Simulation summary

Q: What does r2SCAN+DMFT at 600 K with no U on the anions and a fixed double counting, paramagnetic, from the conductivity under 0.5 eV give for CuTi₅Sb₃ (No. 193) (double counting: fixed, kelvin: 600, wavelength: 633)?
A: The plasma energy of the conductivity under 0.5 eV by DMFT is 3.67 eV.

Q: What does r2SCAN+DMFT at 600 K with no U on the anions and a fixed double counting, paramagnetic, from the conductivity under 0.5 eV give for Ti2VO4 (C2/c) (double counting: fixed, bands: r2scan, kelvin: 600, wavelength: 633) (remark: as a metal, which may be false)?
A: The plasma energy of the conductivity under 0.5 eV by DMFT is 2.55 eV.

Q: What does r2SCAN+DMFT at 600 K with a fixed double counting, paramagnetic, from the conductivity under 0.5 eV give for cubic Laves phase Co₂Sc?
A: The plasma energy of the conductivity under 0.5 eV by DMFT is 4.36 eV.

Q: What does r2SCAN+DMFT at 600 K with a fixed double counting, paramagnetic, from the conductivity under 0.5 eV give for CoFe₆ (No. 166)?
A: The plasma energy of the conductivity under 0.5 eV by DMFT is 5.50 eV.